Task: estimate the r²SCAN result for monoclinic K2S2O7 (C2/c, #15).
Answer: average on-site force constant of K 39 N/m, average on-site force constant of S 1249 N/m and average on-site force constant of O 380 N/m

Q: What does r²SCAN+rVV10 give for MgZnSe2 (Cm)?
A: The average on-site force constant of Mg is 104 N/m, the average on-site force constant of Zn is 97 N/m and the average on-site force constant of Se is 128 N/m.